rev-vdW-DF2//r²SCAN+rVV10 predicts that the reaction Al* + 3 F* + SiCl4(g) → Al vacancy + AlF2Cl(g) + SiFCl3(g) at a top Al atom (originally bonded to 2 O and 2 F) on amorphous Al2O3 with 7.2 F per nm² (1.11 nm² cell) (remark: r2SCAN+rVV10 missed its lab check on which materials etch; one patch of a glass that a learned potential made; the surface is metastable, as it has a lower form) has an overall reaction energy per atom removed of 2.52 eV.

PBEsol gives wz-AlN:Mg,Ge with 25% Mg and 25% Ge as percentages of all cation sites (stress-free, one quasi-random Al24Mg12Ge12N48 cell, single domain) (remark: the same calculation in r2SCAN+rVV10 missed its lab check) a piezoelectric constant d33 of 6.0 pm/V, a piezoelectric constant d31 of -2.6 pm/V, a piezoelectric constant d15 of -3.7 pm/V and a piezoelectric constant d33,f of a clamped film (along c) of 4.33 pm/V.